formula, symmetry, case, method, remark, result
Na2SnF6, P-31m, -, r2SCAN meta-GGA, -, enthalpy of formation -2.9 eV per atom
CdBi4Sb4Se, R3m, on the lattice of CdIn4Sb4Se, DFT (PBEsol), -, electronic density of states near the Fermi level (within about 0.2 eV) 0.540 states/eV per atom
In4AuSb5, Imm2, -, HSE06 hybrid DFT, -, electronic density of states near the Fermi level (within about 0.4 eV) 0.341 states/eV per atom
Cd2Zn2SeTe3, Pmm2, -, PET-OMat-S (machine-learned potential), -, shear modulus (VRH average) 17.90 GPa; aggregate Young's modulus Y (VRH) 46.79 GPa; Poisson's ratio (Hill) 0.307; polycrystalline longitudinal sound velocity 3.438 km/s; transverse wave speed c_T in a polycrystalline solid 1.814 km/s; Debye temperature from elastic constants 191.8 K
Ba2Au4ZnGaIn2, C222, -, MACE-MPA-0 (machine-learned potential), without LO-TO splitting, ω_max(Γ) 135 1/cm
KLi2AsS4, I-42m, -, AK13, -, average ε_∞ 3.432; polarization-averaged long-wavelength refractive index 1.853; linear birefringence (e-ray index minus o-ray index) -0.003
Fr2MoOCl5, #107, -, DFT (PBEsol), without LO-TO splitting, ω_max(Γ) 951 1/cm
Hf2InN, P63/mmc, -, revTPSS, -, enthalpy of formation -1.1 eV per atom